Simulation summary

Compound  Symmetry  System  Theory  Remark  Work function [eV]
Ta5Mo(100) surface  C2/m  slab thickness = 4.9 Å  HSE12  doubtful  3.7
BaAgF6(11-20) surface  R-3m  slab thickness = 11.3 Å  BLYP  -  7.9
VPt8  -  (110)-oriented slab, ~12 Å thick, outermost Pt replaced by Ni  PBEsol  -  4.7
Ba2SrGe6  Immm  (100) surface, 9.3 Å film  GAM  -  3.2
Ru2Si  -  (010)-oriented slab, ~8 Å thick, outermost Ru replaced by W  vdW-DF2  -  5.0
Sr2Ga3(001) surface  Cmcm  slab thickness = 8.6 Å  LDA  -  2.7
Mo  -  (001)-oriented slab, ~8 Å thick, outermost Mo replaced by W  r²SCAN  -  4.3
W8Ru  I4/mmm  (100) surface, 9.4 Å film  HSE06  -  4.2
UMoC2  Pnma  (001) surface, 16.5 Å film  HSE06  -  5.0
Pt3S2Se2Te2(010) surface  Cm  slab thickness = 5.8 Å  SG4  doubtful  4.9
V4NiGa(100) surface  Cmmm  slab thickness = 3.9 Å  r²SCAN  -  4.4
Ag5Cu3(11-20) surface  R3m  slab thickness = 7.0 Å  PBEsol  -  4.3
YZn4Ga2(110) surface  Cmmm  slab thickness = 11.6 Å  r2SCAN-L  -  4.4
Ca3Mg4Y2(10-11) surface  P-3m1  slab thickness = 12.9 Å  HSE06  -  3.0
ThCr2Si2-type RbCo2Se2(100) surface  -  slab thickness = 7.6 Å  r2SCAN+rVV10  -  3.8
MgCu2In  -  (110) film, about 11 Å thick  PBEsol  -  4.2
BaIrPdIn2(100) surface  P4/nmm  slab thickness = 4.7 Å  LDA  -  2.6
CrMnAl2  -  (110)-oriented slab, ~10 Å thick  WC  -  4.4
Y3PtAu2In3  P-62m  (10-10) surface, 13.3 Å film  PBEsol  -  3.6
TiNb2Cu(110) surface  P4mm  slab thickness = 6.9 Å  PBEsol  -  4.4
TiNbGe2Si2(100) surface  C2  slab thickness = 8.5 Å  PBEsol  -  4.3
TiNi3Al4(100) surface  I4/mmm  slab thickness = 3.9 Å  HSEsol  -  4.3
TiCoAl4  -  (010)-oriented slab, thickness ≈ 10 Å, indices referred to the ordered cell  LDA  -  4.4
Pd7SnGe2(100) surface  I4/mmm  slab thickness = 4.0 Å  PBEsol  -  4.8